- CuMnS2 [Pmma]: r2SCAN meta-GGA mean Bader basin volume (Cu) 14.0 Å³, mean Bader basin volume (Mn) 10.6 Å³, mean Bader basin volume (S) 22.5 Å³
- Cs3Ca2I7 [I4/mmm]: r²SCAN+rVV10 electron density of states mass 1.1 m_e, effective density of conduction states at 300 K 2.7e+19 per cm³, distance to the next conduction band 0.06 eV, hole mass 3.4 m_e, hole density of states mass 5.1 m_e, effective density of valence states at 300 K 2.9e+20 per cm³